At the HSE06 on r2SCAN geometries level, an O atom (bonded to 1 In, 1 Ga and 2 Zn; 3.69 Å from the defect) at interstitial H (charge -1; as a hydroxyl; nearest metals In at 2.6 Å, In at 2.6 Å, Ga at 2.7 Å, Ga at 2.8 Å and In at 2.8 Å) in InGaZnO4 in a low-density amorphous state at 5.24 g/cm³ (remark: such values missed their lab check; a learned potential made the glass; metals trap two of the electrons, and in HSE06 such forms are almost never as stable as charge +1) shows a ¹⁷O QCC (C_Q) of -1.92 MHz.